{"compound": "wurtzite GaN", "space_group": "P63mc", "system": "Ir on Ga's site, charge +1, spin 1/2, about Cs symmetry, nucleus: Ga with 4 N at 1.93 to 1.94 Å, 3.26 Å from the atom with the most spin, mean of 2 alike", "method": "r2SCAN on HSE06 geometries", "quadrupole coupling eQVzz/h of ⁶⁹Ga [MHz]": 8.84, "net spin on the atom (in its Voronoi cell) [electrons]": 0.013}